DFT results

monoclinic La₃Al₁₅Ti₅O₃₇ (Cc) by DFT-LDA => computed smallest direct gap 1.508 eV
monoclinic SrSbO₃ (C2/m) by GGA-PBEsol => electron effective mass 0.34 electron masses
C3Br3N3 (C2/c) by HSE06+D3(BJ) => volume 19 Å³ per atom
monoclinic V₃HfSSe₇ (Cm) by r²SCAN+rVV10 => density 5.944 g/cm³, mean distance to the nearest neighbour 2.477 Å, lattice constant a 24.90 Å, lattice constant b 3.471 Å, lattice constant c 6.096 Å, β of the conventional cell 103.7 °